DFT results

When Y3Rh4In (P4/mmm, tetragonal) is calculated with r²SCAN, the average net Bader charge per Y atom is 1.61 e, the average net Bader charge per Rh atom is -1.30 e and the average net Bader charge per In atom is 0.35 e.

We ran r²SCAN on ordered Sr0.25Ca0.75Au (P4/mmm, tetragonal) and found that its bare intraband plasma frequency ħω_p is 6.10 eV, its lowest volume plasmon energy E_p is 10.75 eV, its plasmonic FOM (−Re ε/Im ε) at 633 nm is 1.1, its α_s (opaque sample) is 33 %, its T_vis of a 10 nm film is 61 % and its spectral extent of optical hyperbolicity is 0.00 eV.

We ran r²SCAN on MgPt3O6 (Cmmm, orthorhombic) and found that its E_g (r2SCAN, no SOC) is 0.54 eV.

When Cu2GeTe3 (Imm2, orthorhombic) is calculated with r2SCAN+rVV10, the elastic stiffness C44 is 36.2 GPa, the elastic stiffness C55 is 34.6 GPa and the elastic stiffness C66 is 17.7 GPa.

When Ag5Br4F (R3m, rhombohedral) is calculated with r2SCAN+rVV10, the mean atomic volume is 26.5 Å3/atom.

When NaTiSe4 (P21/c, monoclinic) is calculated with r²SCAN, the distance to the convex hull is 1 meV/atom, the atomization energy per atom is 3.65 eV/atom and the D_calc is 4.31 g cm⁻³.

When NiBO3 (R-3c) is calculated with HSE06, the magnitude of the largest Ni magnetic moment within atomic spheres is 1.26 μB.

We ran r²SCAN on SrRhAs (I41md) and found that its shortest Rh–As bond length is 2.41 Å and its shortest Sr–Rh bond length is 3.17 Å.

When MgSnF4 (P-1, triclinic) is calculated with HSE06, the theoretical E_g^dir is 4.84 eV, the theoretical E_g (with SOC) is 4.64 eV and the theoretical smallest direct gap including spin–orbit coupling (SOC) is 4.80 eV.

We ran r2SCAN shifted to the HSE06 gap on Y2W2O9 (Pbcn) and found that its n_∞ is 2.12, its high-frequency dielectric constant is 4.48, its real part of the complex refractive index at 589 nm is 2.17, its long-wavelength birefringence is 0.074, its birefringence at 589 nm is 0.085 and its Abbe number (ν_d) is 27.

We ran r²SCAN on MoCu4 (I4/mmm, tetragonal) and found that its ε_2 at 0.5 eV excluding the intraband (Drude) term is 54, its ε_2 at 0.75 eV excluding the intraband (Drude) term is 66, its ε_2 at 1 eV excluding the intraband (Drude) term is 55, its ε_2 at 1.25 eV excluding the intraband (Drude) term is 30, its ε_2 at 1.5 eV excluding the intraband (Drude) term is 23 and its ε_2 at 2 eV excluding the intraband (Drude) term is 21.

We ran r²SCAN on Ta4Mo3Pt (Pmmm, orthorhombic) and found that its elastic stiffness C11 is 401 GPa, its elastic stiffness C12 is 169 GPa, its elastic stiffness C13 is 170 GPa, its elastic stiffness C22 is 371 GPa, its elastic stiffness C23 is 199 GPa and its elastic stiffness C33 is 372 GPa.